Computed values

TaIrNiZn (space group I-4m2), platinum dopant on an iridium site, 1-in-8 replacement; DFT-r2SCAN; ΔE_sub 0.20 eV
V3Se3S (space group Cm); DFT-r2SCAN; ρ 5.218 g/cm3; mean NN distance 2.480 Å; cell length a 13.13 Å; lattice constant b 3.647 Å; lattice constant c 6.317 Å; angle β between the conventional lattice vectors a and c 117.5 degrees